Calculations on wurtzite-type GaN with magnesium substituted on 16.7% and silicon on 16.7% of the cation sites ((0001) film at 0% biaxial strain, one quasi-random Ga32Mg8Si8N48 cell) with r2SCAN+rVV10 (remark: not checked against measurements) yield a √(C33^D/ρ) of 8.45 km s⁻¹.
Calculations on wurtzite GaN with Sc on 25% of the cation sites ((0001) film at +1% biaxial strain, one quasi-random Ga36Sc12N48 cell) with PBEsol (remark: not checked against measurements) yield a √(C33^D/ρ) of 7.01 km s⁻¹.
Calculations on Sc-doped wurtzite AlN with Sc on 41.7% of cation sites ((0001) film at -3% biaxial strain, one quasi-random Al28Sc20N48 cell) with LDA (remark: not checked against measurements) yield a √(C33^D/ρ) of 8.64 km s⁻¹.
Calculations on wurtzite-type AlN with gallium substituted on 16.7% and lutetium on 16.7% of the cation sites (stress-free, one quasi-random Al32Ga8Lu8N48 cell) with HSE06 yield a √(C33^D/ρ) of 7.82 km s⁻¹.
With r²SCAN, we obtain for wurtzite-type GaN with lithium substituted on 12.5% and titanium on 25% of the cation sites (stress-free, one quasi-random Ga30Ti12Li6N48 cell) (remark: not checked against measurements) a √(C33^D/ρ) of 6.98 km s⁻¹.
Calculations on wurtzite AlN with Sc on 27.1% of the cation sites ((0001) film at +1% biaxial strain, one quasi-random Al35Sc13N48 cell) with r²SCAN (remark: not checked against measurements) yield a √(C33^D/ρ) of 9.07 km s⁻¹.
Calculations on wurtzite GaN with As on 8.33% of the anion sites (stress-free, Ga48N44As4 cell) with r²SCAN (remark: not checked against measurements) yield a √(C33^D/ρ) of 7.75 km s⁻¹.
Calculations on wurtzite GaN with 4.17% of the anions replaced by P (stress-free, Ga48P2N46 cell) with PBEsol (remark: not checked against measurements) yield a √(C33^D/ρ) of 7.87 km s⁻¹.
Calculations on wurtzite GaN with Be on 25% of the cation sites and Si on 25% of the cation sites (stress-free, one quasi-random Ga24Be12Si12N48 cell) with LDA (remark: not checked against measurements) yield a √(C33^D/ρ) of 9.35 km s⁻¹.
With PBEsol, we obtain for Y-doped wurtzite AlN with Y on 8.33% of cation sites ((0001) film at 0% biaxial strain, one quasi-random Al44Y4N48 cell) (remark: not checked against measurements) a √(C33^D/ρ) of 9.78 km s⁻¹.
With r2SCAN+rVV10, we obtain for wurtzite BeO with Zn on 41.7% of the cation sites (stress-free, one quasi-random Be28Zn20O48 cell) (remark: not checked against measurements) a √(C33^D/ρ) of 8.62 km s⁻¹.
Calculations on Gd-doped wurtzite Al0.83Sc0.17N with Gd on 4.17% of cation sites (stress-free, one quasi-random Al38Sc8Gd2N48 cell) with LDA yield a √(C33^D/ρ) of 9.02 km s⁻¹.